Simulation summary

Formula & Case & Theory & Remark & Average nearest-neighbour interatomic distance [angstrom] & Shortest V–neighbor distance in the first coordination shell [angstrom] & d$_{max}$ from V to its first coordination shell [angstrom] \\
\hline
CrVO4-type ferric vanadate & under +1.5% shear between [001] and [010] & DFT-r2SCAN & not the ground state & 1.755 & 1.668 & 1.778 \\